Relaxed structures from a DFT study of B at the coincidence interface of Rh(111) with Ti(0001)

They can include metastable forms and reference structures, such as a clean host or a free molecule. Learned potentials proposed many of the starting structures, and made any amorphous part.

A periodic cell (BRh96Ti52), relaxed in r2SCAN with the first 29 atoms held:
149
Lattice="10.749 0 0 -5.3745 9.3089 0 -5.3745 3.103 22.1486" pbc="T T T"
Ti -4.969 7.659 18.939
Ti -3.785 2.795 19.011
Ti -0.864 3.446 18.991
Ti 2.001 4.011 18.991
Ti 4.849 4.749 19.002
Ti -2.893 5.594 19.023
Ti 0.08 6.21 18.991
Ti 2.954 6.893 19.023
Ti -1.983 8.308 19.002
Ti 0.976 9.065 19.011
Ti -7.024 9.92 19.002
Ti -4.219 10.489 19.023
Ti -1.349 11.116 19.011
Rh 0.406 4.556 21.026
Rh -6.277 6.887 21.047
Rh -3.647 6.912 21.047
Rh -4.983 9.177 21.047
Rh -2.258 4.454 21.055
Rh -4.87 4.568 21.092
Rh 3.139 4.638 21.051
Rh -1.033 6.882 21.051
Rh 1.65 6.914 21.055
Rh -7.695 9.118 21.092
Rh -2.342 9.29 21.092
Rh -6.264 11.456 21.051
Rh -3.549 11.609 21.055
Rh 0.303 9.237 21.178
Rh -8.971 11.435 21.178
Rh -0.864 11.614 21.178
Rh 1.778 0.658 1.216
Rh 4.456 0.672 1.19
Rh 7.125 0.708 1.187
Rh 9.817 0.722 1.215
Rh 0.42 3.01 1.187
Rh 3.094 2.986 1.186
Rh 5.757 3.002 1.188
Rh 8.445 3.023 1.184
Rh -0.946 5.328 1.187
Rh 4.398 5.325 1.213
Rh 7.085 5.329 1.214
Rh 1.744 5.351 1.187
Rh -2.251 7.642 1.219
Rh 0.428 7.68 1.186
Rh 3.101 7.704 1.21
Rh 5.779 7.667 1.25
Rh 1.755 2.235 3.385
Rh 4.433 2.231 3.384
Rh 7.117 2.246 3.375
Rh -0.937 2.251 3.374
Rh -2.288 4.568 3.377
Rh 0.411 4.568 3.378
Rh 3.084 4.559 3.381
Rh 5.76 4.559 3.384
Rh -3.624 6.888 3.391
Rh -0.923 6.889 3.38
Rh 1.755 6.901 3.383
Rh 4.427 6.895 3.394
Rh -4.96 9.225 3.392
Rh -2.264 9.213 3.391
Rh 0.416 9.224 3.382
Rh 3.093 9.236 3.382
Rh -0.934 3.786 5.539
Rh 0.414 1.466 5.557
Rh 3.108 1.475 5.575
Rh 5.782 1.468 5.573
Rh 8.475 1.462 5.555
Rh 1.758 3.809 5.565
Rh 4.434 3.797 5.574
Rh 7.116 3.791 5.556
Rh -2.291 6.106 5.551
Rh 0.411 6.118 5.558
Rh 3.085 6.131 5.569
Rh 5.768 6.118 5.554
Rh -3.616 8.449 5.555
Rh -0.934 8.447 5.569
Rh 1.739 8.457 5.572
Rh 4.43 8.453 5.554
Rh -2.362 2.964 7.716
Rh 0.498 2.981 7.724
Rh -3.662 5.328 7.731
Rh -0.937 5.416 7.707
Rh -4.974 7.678 7.703
Rh -2.294 7.653 7.736
Rh -6.278 9.982 7.736
Rh -3.585 10.007 7.748
Rh 3.106 3.05 7.787
Rh 5.755 3.026 7.789
Rh 1.759 5.372 7.77
Rh 4.412 5.372 7.76
Rh 0.399 7.668 7.779
Rh 3.065 7.695 7.754
Rh -0.931 9.991 7.776
Rh 1.751 9.994 7.781
B -0.953 3.784 8.9
Rh -3.688 6.861 9.896
Rh -4.865 9.211 9.946
Rh 4.417 7.013 9.962
Rh -2.215 9.156 10.024
Rh 3.132 9.323 10.03
Rh 1.873 2.241 10.098
Rh 4.476 2.224 10.073
Rh 7.089 2.24 10.114
Rh 5.703 4.583 10.065
Rh 3.082 4.681 10.079
Rh -1.005 6.853 10.068
Rh 1.705 6.963 10.104
Rh 0.43 9.253 10.072
Rh -0.817 2.163 10.164
Rh -2.393 4.56 10.17
Rh 0.462 4.599 10.196
Ti 3.686 3.502 12.101
Ti 4.591 6.288 12.121
Ti -3.209 7.243 12.096
Ti -0.341 7.904 12.105
Ti 2.469 8.488 12.117
Ti -5.525 9.307 12.142
Ti -2.586 10.085 12.13
Ti -2.165 2.183 12.172
Ti 0.742 2.877 12.181
Ti -4.096 4.279 12.208
Ti -1.176 5.09 12.2
Ti 1.702 5.674 12.229
Ti 0.39 10.724 12.191
Ti -0.863 3.355 14.424
Ti 2.069 4.019 14.418
Ti 4.907 4.734 14.43
Ti -2.913 5.518 14.408
Ti 0.014 6.243 14.43
Ti 2.943 6.951 14.404
Ti -4.948 7.622 14.358
Ti -2.021 8.362 14.403
Ti 0.854 9.064 14.432
Ti -7.068 9.816 14.428
Ti -4.16 10.477 14.403
Ti -1.264 11.203 14.432
Ti -3.753 2.634 14.473
Ti 0.791 2.853 16.749
Ti 3.725 3.557 16.75
Ti -4.133 4.369 16.725
Ti 1.683 5.733 16.746
Ti -6.198 6.435 16.703
Ti -3.291 7.198 16.695
Ti -0.404 7.921 16.748
Ti 2.504 8.573 16.722
Ti -5.414 9.321 16.698
Ti -2.541 10.021 16.715
Ti -1.259 5.053 16.751
Ti 0.396 10.748 16.779
Ti -7.48 11.474 16.755

A periodic cell (BRh96Ti52), relaxed in r2SCAN with the first 29 atoms held:
149
Lattice="10.749 0 0 -5.3745 9.3089 0 -5.3745 3.103 22.1486" pbc="T T T"
Ti -4.969 7.659 18.939
Ti -3.785 2.795 19.011
Ti -0.864 3.446 18.991
Ti 2.001 4.011 18.991
Ti 4.849 4.749 19.002
Ti -2.893 5.594 19.023
Ti 0.08 6.21 18.991
Ti 2.954 6.893 19.023
Ti -1.983 8.308 19.002
Ti 0.976 9.065 19.011
Ti -7.024 9.92 19.002
Ti -4.219 10.489 19.023
Ti -1.349 11.116 19.011
Rh 0.406 4.556 21.026
Rh -6.277 6.887 21.047
Rh -3.647 6.912 21.047
Rh -4.983 9.177 21.047
Rh -2.258 4.454 21.055
Rh -4.87 4.568 21.092
Rh 3.139 4.638 21.051
Rh -1.033 6.882 21.051
Rh 1.65 6.914 21.055
Rh -7.695 9.118 21.092
Rh -2.342 9.29 21.092
Rh -6.264 11.456 21.051
Rh -3.549 11.609 21.055
Rh 0.303 9.237 21.178
Rh -8.971 11.435 21.178
Rh -0.864 11.614 21.178
Rh 1.786 0.641 1.214
Rh 4.464 0.652 1.185
Rh 7.134 0.691 1.186
Rh 9.826 0.708 1.218
Rh 0.428 2.995 1.187
Rh 3.101 2.967 1.182
Rh 5.767 2.984 1.187
Rh 8.453 3.007 1.186
Rh -0.937 5.311 1.188
Rh 1.752 5.333 1.185
Rh 4.407 5.307 1.213
Rh 7.094 5.312 1.216
Rh -2.244 7.624 1.218
Rh 0.435 7.661 1.184
Rh 3.11 7.687 1.213
Rh 5.789 7.65 1.254
Rh -0.918 2.231 3.379
Rh 1.77 2.208 3.385
Rh 4.443 2.199 3.376
Rh 7.13 2.22 3.374
Rh -2.272 4.543 3.382
Rh 0.422 4.544 3.381
Rh 3.091 4.529 3.38
Rh 5.775 4.534 3.381
Rh -3.606 6.861 3.397
Rh -0.912 6.86 3.385
Rh 1.762 6.868 3.381
Rh 4.442 6.866 3.39
Rh -4.945 9.202 3.398
Rh -2.253 9.184 3.389
Rh 0.425 9.193 3.373
Rh 3.11 9.208 3.38
Rh 8.489 1.432 5.537
Rh 5.792 6.077 5.548
Rh 0.44 1.449 5.565
Rh 3.12 1.435 5.577
Rh 5.794 1.435 5.559
Rh 7.127 3.744 5.553
Rh -0.903 3.754 5.557
Rh 1.771 3.767 5.577
Rh 4.444 3.755 5.558
Rh -2.263 6.072 5.568
Rh 0.416 6.088 5.574
Rh 3.095 6.085 5.556
Rh -3.593 8.416 5.562
Rh -0.916 8.411 5.574
Rh 1.765 8.413 5.553
Rh 4.449 8.417 5.55
Rh -2.251 3.062 7.704
Rh -3.621 5.274 7.732
Rh 4.432 5.311 7.72
Rh -4.929 7.621 7.698
Rh 3.093 7.618 7.725
Rh -6.193 9.925 7.721
Rh 1.697 9.914 7.726
Rh 0.461 2.997 7.78
Rh 3.106 2.996 7.783
Rh 5.764 2.981 7.769
Rh -0.91 5.293 7.776
Rh 1.747 5.314 7.774
Rh -2.264 7.598 7.752
Rh 0.409 7.607 7.786
Rh -0.924 9.948 7.783
Rh -3.568 9.978 7.769
B -2.263 1.449 8.9
Rh 4.485 6.89 9.85
Rh -3.639 6.759 9.945
Rh 5.709 4.505 10.012
Rh -4.795 9.111 10.007
Rh -2.18 9.106 10.036
Rh 1.858 2.214 10.099
Rh 4.471 2.166 10.076
Rh -2.29 4.466 10.069
Rh 0.429 4.525 10.111
Rh 3.095 4.626 10.053
Rh -0.953 6.801 10.075
Rh 1.772 6.947 10.075
Rh 3.225 9.129 10.146
Rh 0.443 9.196 10.118
Rh -0.768 2.18 10.174
Rh 7.065 2.229 10.197
Ti 3.697 3.562 12.099
Ti -4.07 4.431 12.134
Ti -1.217 5.132 12.13
Ti 1.638 5.708 12.126
Ti 4.507 6.406 12.087
Ti -3.292 7.359 12.115
Ti -0.415 7.962 12.14
Ti -5.584 9.436 12.146
Ti -2.627 10.14 12.115
Ti -2.157 2.284 12.187
Ti 0.751 2.95 12.217
Ti 2.336 8.625 12.249
Ti 0.337 10.78 12.238
Ti -0.889 3.427 14.422
Ti 2.064 4.112 14.408
Ti 4.917 4.793 14.399
Ti -2.915 5.579 14.388
Ti 0 6.274 14.397
Ti 2.881 6.968 14.402
Ti -5.004 7.687 14.358
Ti -2.068 8.428 14.421
Ti -4.187 10.519 14.406
Ti -1.325 11.264 14.44
Ti -3.782 2.707 14.456
Ti 0.78 9.13 14.489
Ti -7.087 9.885 14.455
Ti 0.785 2.878 16.744
Ti 3.717 3.593 16.745
Ti -4.142 4.394 16.715
Ti -1.267 5.083 16.747
Ti 1.659 5.761 16.746
Ti -6.216 6.453 16.692
Ti -3.314 7.222 16.696
Ti 2.501 8.587 16.73
Ti -5.417 9.345 16.706
Ti -2.547 10.048 16.723
Ti -0.422 7.927 16.754
Ti 0.384 10.788 16.782
Ti -7.498 11.503 16.756

A periodic cell (BRh96Ti52), relaxed in r2SCAN with the first 29 atoms held:
149
Lattice="10.749 0 0 -5.3745 9.3089 0 -5.3745 3.103 22.1486" pbc="T T T"
Ti -4.969 7.659 18.939
Ti -3.785 2.795 19.011
Ti -0.864 3.446 18.991
Ti 2.001 4.011 18.991
Ti 4.849 4.749 19.002
Ti -2.893 5.594 19.023
Ti 0.08 6.21 18.991
Ti 2.954 6.893 19.023
Ti -1.983 8.308 19.002
Ti 0.976 9.065 19.011
Ti -7.024 9.92 19.002
Ti -4.219 10.489 19.023
Ti -1.349 11.116 19.011
Rh 0.406 4.556 21.026
Rh -6.277 6.887 21.047
Rh -3.647 6.912 21.047
Rh -4.983 9.177 21.047
Rh -2.258 4.454 21.055
Rh -4.87 4.568 21.092
Rh 3.139 4.638 21.051
Rh -1.033 6.882 21.051
Rh 1.65 6.914 21.055
Rh -7.695 9.118 21.092
Rh -2.342 9.29 21.092
Rh -6.264 11.456 21.051
Rh -3.549 11.609 21.055
Rh 0.303 9.237 21.178
Rh -8.971 11.435 21.178
Rh -0.864 11.614 21.178
Rh 1.786 0.655 1.214
Rh 4.465 0.668 1.186
Rh 7.136 0.706 1.188
Rh 9.825 0.721 1.218
Rh 0.427 3.009 1.186
Rh 3.102 2.984 1.184
Rh 5.768 2.999 1.187
Rh 8.454 3.022 1.182
Rh -0.937 5.324 1.185
Rh 1.751 5.349 1.188
Rh 4.407 5.323 1.219
Rh 7.094 5.325 1.212
Rh -2.243 7.637 1.216
Rh 0.436 7.676 1.185
Rh 3.11 7.701 1.216
Rh 5.787 7.664 1.254
Rh 1.762 2.234 3.379
Rh 4.45 2.23 3.372
Rh 7.138 2.244 3.376
Rh -0.927 2.251 3.381
Rh -2.271 4.562 3.384
Rh 0.417 4.566 3.383
Rh 3.091 4.558 3.384
Rh 5.779 4.559 3.385
Rh -3.61 6.877 3.391
Rh -0.908 6.878 3.378
Rh 1.765 6.894 3.39
Rh 4.438 6.892 3.4
Rh -4.952 9.224 3.395
Rh -2.252 9.202 3.38
Rh 0.433 9.216 3.376
Rh 3.108 9.234 3.39
Rh 3.127 1.468 5.534
Rh -3.589 8.434 5.546
Rh 0.433 1.48 5.555
Rh 5.805 1.474 5.553
Rh 8.489 1.465 5.568
Rh -0.921 3.785 5.574
Rh 1.76 3.794 5.567
Rh 4.458 3.79 5.56
Rh 7.146 3.781 5.567
Rh -2.262 6.096 5.564
Rh 0.416 6.112 5.577
Rh 3.095 6.125 5.572
Rh 5.791 6.112 5.555
Rh -0.922 8.429 5.554
Rh 1.757 8.451 5.575
Rh 4.451 8.455 5.562
Rh 3.115 3.114 7.74
Rh -3.61 5.315 7.74
Rh 4.435 5.378 7.745
Rh -2.259 7.613 7.744
Rh -4.944 7.668 7.706
Rh 3.091 7.692 7.75
Rh -0.805 9.931 7.712
Rh -3.638 9.97 7.686
Rh -2.238 3.007 7.781
Rh 0.424 3.039 7.776
Rh 5.816 3.038 7.765
Rh -0.916 5.314 7.776
Rh 1.748 5.358 7.785
Rh 0.42 7.633 7.781
Rh -6.264 10.014 7.75
Rh 1.802 10.015 7.778
B 3.176 1.428 8.896
Rh -3.649 6.852 9.927
Rh -4.858 9.209 9.944
Rh 5.727 4.608 10.005
Rh 4.449 7.013 9.952
Rh 3.158 9.321 10.036
Rh -0.816 2.224 10.1
Rh 7.114 2.241 10.071
Rh -2.316 4.499 10.065
Rh 0.426 4.564 10.121
Rh 3.103 4.701 10.089
Rh -0.971 6.819 10.053
Rh 1.735 6.976 10.087
Rh 0.487 9.248 10.088
Rh 1.808 2.304 10.183
Rh 4.543 2.289 10.171
Rh -2.179 9.077 10.155
Ti -2.175 2.2 12.105
Ti -4.101 4.293 12.127
Ti -1.235 5.081 12.131
Ti 1.636 5.652 12.143
Ti 4.549 6.297 12.118
Ti -3.276 7.266 12.145
Ti -0.37 7.903 12.118
Ti 2.448 8.495 12.131
Ti -5.56 9.35 12.105
Ti 3.653 3.528 12.156
Ti -2.639 10.111 12.197
Ti 0.358 10.69 12.218
Ti 0.676 2.899 12.271
Ti -3.777 2.644 14.442
Ti -0.936 3.374 14.426
Ti 2.047 4.053 14.43
Ti 4.923 4.749 14.426
Ti -2.948 5.516 14.387
Ti -0.022 6.213 14.393
Ti 2.884 6.92 14.387
Ti -5.016 7.666 14.361
Ti -2.038 8.373 14.426
Ti -7.095 9.839 14.412
Ti -4.204 10.468 14.428
Ti 0.826 9.051 14.451
Ti -1.296 11.215 14.46
Ti 0.777 2.86 16.75
Ti -4.136 4.358 16.718
Ti -1.272 5.064 16.747
Ti 1.659 5.742 16.745
Ti -6.215 6.432 16.697
Ti -3.316 7.197 16.691
Ti -0.414 7.91 16.748
Ti 2.505 8.569 16.72
Ti -5.433 9.326 16.705
Ti -2.552 10.021 16.726
Ti 3.715 3.567 16.752
Ti 0.392 10.754 16.777
Ti -7.5 11.471 16.75

A periodic cell (BRh96Ti52), relaxed in r2SCAN with the first 29 atoms held:
149
Lattice="10.749 0 0 -5.3745 9.3089 0 -5.3745 3.103 22.1486" pbc="T T T"
Ti -4.969 7.659 18.939
Ti -3.785 2.795 19.011
Ti -0.864 3.446 18.991
Ti 2.001 4.011 18.991
Ti 4.849 4.749 19.002
Ti -2.893 5.594 19.023
Ti 0.08 6.21 18.991
Ti 2.954 6.893 19.023
Ti -1.983 8.308 19.002
Ti 0.976 9.065 19.011
Ti -7.024 9.92 19.002
Ti -4.219 10.489 19.023
Ti -1.349 11.116 19.011
Rh 0.406 4.556 21.026
Rh -6.277 6.887 21.047
Rh -3.647 6.912 21.047
Rh -4.983 9.177 21.047
Rh -2.258 4.454 21.055
Rh -4.87 4.568 21.092
Rh 3.139 4.638 21.051
Rh -1.033 6.882 21.051
Rh 1.65 6.914 21.055
Rh -7.695 9.118 21.092
Rh -2.342 9.29 21.092
Rh -6.264 11.456 21.051
Rh -3.549 11.609 21.055
Rh 0.303 9.237 21.178
Rh -8.971 11.435 21.178
Rh -0.864 11.614 21.178
Rh 1.779 0.66 1.211
Rh 4.457 0.674 1.185
Rh 7.126 0.711 1.187
Rh 9.818 0.726 1.217
Rh 0.419 3.012 1.188
Rh 3.094 2.988 1.184
Rh 5.76 3.003 1.188
Rh 8.446 3.025 1.187
Rh -0.946 5.329 1.189
Rh 4.399 5.327 1.217
Rh 7.087 5.329 1.215
Rh 1.742 5.353 1.188
Rh -2.249 7.643 1.215
Rh 0.427 7.682 1.185
Rh 3.102 7.707 1.214
Rh 5.782 7.669 1.252
Rh 1.751 2.235 3.381
Rh 4.436 2.233 3.378
Rh -0.937 2.257 3.386
Rh 7.121 2.25 3.381
Rh -2.285 4.566 3.388
Rh 0.404 4.567 3.385
Rh 3.079 4.559 3.379
Rh 5.767 4.56 3.385
Rh -3.619 6.886 3.391
Rh -0.928 6.887 3.38
Rh 1.748 6.901 3.38
Rh 4.43 6.901 3.39
Rh -4.96 9.235 3.39
Rh -2.265 9.213 3.385
Rh 0.415 9.23 3.376
Rh 3.095 9.244 3.385
Rh 3.08 6.135 5.539
Rh 5.776 6.128 5.549
Rh -3.609 8.452 5.549
Rh 4.446 8.462 5.545
Rh 0.421 1.479 5.564
Rh 3.11 1.471 5.564
Rh 5.782 1.472 5.571
Rh 8.469 1.472 5.572
Rh -0.933 3.789 5.577
Rh 1.76 3.796 5.566
Rh 4.429 3.794 5.561
Rh 7.122 3.782 5.572
Rh -2.281 6.107 5.562
Rh 0.395 6.132 5.564
Rh -0.938 8.452 5.564
Rh 1.728 8.459 5.559
Rh -3.623 5.318 7.739
Rh 1.664 5.316 7.725
Rh 4.488 5.332 7.708
Rh -2.285 7.643 7.735
Rh -4.949 7.701 7.702
Rh 3.083 7.817 7.699
Rh -3.583 10.017 7.734
Rh -2.262 3.017 7.778
Rh 0.422 3.021 7.775
Rh 3.095 3.014 7.769
Rh 5.767 3.024 7.785
Rh -0.948 5.33 7.772
Rh 0.367 7.68 7.763
Rh -6.267 10.032 7.751
Rh -0.928 9.998 7.782
Rh 1.74 10.034 7.786
B 3.075 6.198 8.884
Rh -3.679 6.854 9.89
Rh -4.867 9.233 9.928
Rh -2.219 9.152 10.025
Rh 3.114 9.363 10.045
Rh -0.853 2.227 10.073
Rh 1.833 2.233 10.051
Rh 4.443 2.239 10.11
Rh 7.074 2.262 10.078
Rh -2.344 4.51 10.068
Rh 0.378 4.562 10.112
Rh 5.698 4.585 10.068
Rh -1.017 6.833 10.062
Rh 4.467 7.077 10.113
Rh 0.42 9.265 10.079
Rh 3.045 4.585 10.188
Rh 1.64 6.988 10.162
Ti -2.135 2.186 12.113
Ti 0.743 2.882 12.126
Ti -4.055 4.296 12.141
Ti -1.194 5.075 12.131
Ti -3.24 7.263 12.097
Ti -0.375 7.912 12.134
Ti 2.474 8.461 12.136
Ti -5.535 9.31 12.119
Ti -2.576 10.088 12.123
Ti 3.752 3.464 12.231
Ti 1.668 5.634 12.207
Ti 4.581 6.247 12.237
Ti 0.425 10.706 12.187
Ti -3.741 2.635 14.44
Ti -0.856 3.352 14.388
Ti 2.061 4.013 14.427
Ti -2.92 5.511 14.376
Ti -0.004 6.217 14.409
Ti 2.907 6.918 14.427
Ti -4.957 7.649 14.38
Ti -2.043 8.352 14.413
Ti 0.857 9.049 14.444
Ti -7.072 9.814 14.417
Ti -4.161 10.49 14.382
Ti 4.961 4.701 14.474
Ti -1.247 11.144 14.459
Ti 0.791 2.851 16.744
Ti -4.113 4.353 16.726
Ti -1.259 5.051 16.743
Ti 1.673 5.727 16.75
Ti -6.201 6.431 16.71
Ti -3.293 7.18 16.696
Ti -0.402 7.915 16.747
Ti 2.514 8.569 16.725
Ti -5.41 9.327 16.696
Ti -2.55 10.01 16.717
Ti -7.479 11.469 16.746
Ti 3.714 3.545 16.759
Ti 0.409 10.752 16.777

A periodic cell (BRh96Ti52), relaxed in r2SCAN with the first 29 atoms held:
149
Lattice="10.749 0 0 -5.3745 9.3089 0 -5.3745 3.103 22.1486" pbc="T T T"
Ti -4.969 7.659 18.939
Ti -3.785 2.795 19.011
Ti -0.864 3.446 18.991
Ti 2.001 4.011 18.991
Ti 4.849 4.749 19.002
Ti -2.893 5.594 19.023
Ti 0.08 6.21 18.991
Ti 2.954 6.893 19.023
Ti -1.983 8.308 19.002
Ti 0.976 9.065 19.011
Ti -7.024 9.92 19.002
Ti -4.219 10.489 19.023
Ti -1.349 11.116 19.011
Rh 0.406 4.556 21.026
Rh -6.277 6.887 21.047
Rh -3.647 6.912 21.047
Rh -4.983 9.177 21.047
Rh -2.258 4.454 21.055
Rh -4.87 4.568 21.092
Rh 3.139 4.638 21.051
Rh -1.033 6.882 21.051
Rh 1.65 6.914 21.055
Rh -7.695 9.118 21.092
Rh -2.342 9.29 21.092
Rh -6.264 11.456 21.051
Rh -3.549 11.609 21.055
Rh 0.303 9.237 21.178
Rh -8.971 11.435 21.178
Rh -0.864 11.614 21.178
Rh 1.776 0.653 1.214
Rh 4.455 0.664 1.185
Rh 7.124 0.704 1.186
Rh 9.816 0.719 1.218
Rh 0.418 3.005 1.188
Rh 3.092 2.98 1.185
Rh 5.758 2.996 1.187
Rh 8.445 3.017 1.186
Rh -0.946 5.321 1.188
Rh 1.741 5.346 1.187
Rh 4.398 5.32 1.217
Rh 7.085 5.322 1.214
Rh -2.252 7.635 1.217
Rh 0.426 7.674 1.183
Rh 3.1 7.7 1.214
Rh 5.779 7.662 1.254
Rh -0.937 2.247 3.387
Rh 1.749 2.228 3.385
Rh 4.431 2.219 3.377
Rh 7.121 2.236 3.377
Rh 3.075 4.55 3.381
Rh 5.764 4.548 3.381
Rh -2.285 4.557 3.385
Rh 0.403 4.557 3.386
Rh -3.621 6.877 3.391
Rh -0.926 6.875 3.381
Rh 1.743 6.889 3.38
Rh 4.422 6.889 3.392
Rh -4.964 9.221 3.396
Rh -2.267 9.204 3.383
Rh 0.415 9.213 3.381
Rh 3.093 9.233 3.386
Rh 5.771 6.103 5.535
Rh -3.606 8.431 5.55
Rh 0.419 1.462 5.566
Rh 3.106 1.46 5.563
Rh 5.781 1.45 5.567
Rh 8.469 1.458 5.567
Rh -0.937 3.775 5.576
Rh 1.75 3.79 5.573
Rh 4.438 3.774 5.553
Rh 7.114 3.763 5.564
Rh -2.284 6.1 5.561
Rh 0.393 6.109 5.571
Rh 3.069 6.134 5.552
Rh -0.934 8.435 5.563
Rh 1.735 8.449 5.571
Rh 4.424 8.444 5.558
Rh -3.565 5.269 7.718
Rh 4.305 5.289 7.69
Rh -2.263 7.639 7.741
Rh -4.969 7.745 7.687
Rh 3.046 7.694 7.749
Rh -3.581 10.004 7.736
Rh -2.262 2.991 7.779
Rh 0.422 3.015 7.764
Rh 3.083 3.006 7.772
Rh 5.765 2.982 7.768
Rh -0.932 5.314 7.772
Rh 1.708 5.346 7.774
Rh 0.389 7.65 7.772
Rh -6.285 10.007 7.75
Rh -0.932 9.973 7.773
Rh 1.756 10.001 7.777
B 5.699 6.087 8.86
Rh -4.859 9.239 9.937
Rh 4.449 2.19 10.047
Rh -2.217 9.128 10.03
Rh 3.12 9.332 10.023
Rh -0.842 2.211 10.061
Rh 1.844 2.236 10.065
Rh 7.087 2.237 10.076
Rh -2.31 4.468 10.089
Rh 0.403 4.557 10.09
Rh 3.041 4.65 10.072
Rh -0.978 6.823 10.053
Rh -3.589 6.851 10.069
Rh 1.704 6.971 10.059
Rh 4.352 7.06 10.112
Rh 0.423 9.248 10.083
Rh 5.655 4.476 10.152
Ti -2.122 2.189 12.106
Ti 0.733 2.886 12.129
Ti 3.707 3.512 12.095
Ti -1.189 5.108 12.137
Ti 1.674 5.668 12.125
Ti -0.358 7.945 12.107
Ti 2.452 8.489 12.131
Ti -5.548 9.273 12.106
Ti -2.571 10.104 12.113
Ti -3.981 4.351 12.198
Ti 4.607 6.291 12.235
Ti 0.415 10.781 12.183
Ti -3.239 7.304 12.265
Ti -0.861 3.372 14.387
Ti 2.076 4.053 14.38
Ti 4.955 4.703 14.445
Ti -2.892 5.522 14.435
Ti 0.013 6.248 14.385
Ti 2.893 6.929 14.407
Ti -4.984 7.671 14.428
Ti -1.993 8.413 14.444
Ti 0.854 9.086 14.437
Ti -7.057 9.832 14.411
Ti -4.159 10.475 14.372
Ti -1.271 11.215 14.431
Ti -3.719 2.645 14.455
Ti 0.799 2.856 16.736
Ti 3.721 3.566 16.748
Ti -4.13 4.364 16.731
Ti -1.244 5.058 16.747
Ti 1.668 5.735 16.742
Ti -6.208 6.423 16.707
Ti -3.284 7.202 16.709
Ti -0.386 7.913 16.748
Ti 2.521 8.582 16.717
Ti -5.413 9.35 16.703
Ti -2.547 10.034 16.718
Ti -7.478 11.48 16.746
Ti 0.396 10.755 16.771
